Computed values

Q: What does harmonic transition-state theory on rev-vdW-DF2 give for *AlCl3 → *AlCl2 + *Cl over Mo(111) (remark: this method missed its lab check on barriers; it probably has a faster way to split)?
A: The log10 k_fwd (s⁻¹) at 200 °C is 9.4, the log10 k_fwd (s⁻¹) at 300 °C is 9.9, the log10 k_fwd (s⁻¹) at 400 °C is 10.3, the lg(k_rev/s⁻¹) at 300 °C, site-normalised, unit coverages is 7.6 and the log10 of the reactive sticking probability at 300 °C is 0.0.